Calculated properties

| formula | symmetry | system | experiment | method | calculated E_gap [eV] |
|---|---|---|---|---|---|
| Sc6C5N | C2/m | - | - | optB88-vdW | 0.00 |
| rhombohedral Cr1 Mn3 O6 | R3 | - | - | revPBE | 0.00 |
| zinc-blende SiGe | - | - | Si0.5Ge0.5 (alloy, amorphous): optical gap = 1.45 eV (film, hydrogenated a-Si,Ge:H, about 50 at.% Ge, glow discharge, Tauc plot) | PW91 | 0.65 |
| rhombohedral Mg6 S7 Zn1 | R-3m | - | - | HSE06 | 2.92 |
| Si3As3N | P63/m | +1.5% biaxial strain in the (0001) plane | - | HSE06@PBE | 0.79 |
| tetragonal Al2 Bi1 La1 O6 | P4₂/mcm | - | - | LAK | 3.61 |
| monoclinic Pt1 S4 V1 | P2/m | pressure: 2 GPa | - | HSE06 | 0.00 |
| rhombohedral N4 Nb2 Ti1 Zr1 | R3m | +2% biaxial strain in (0001), no Poisson relaxation | - | PBEsol | 0.00 |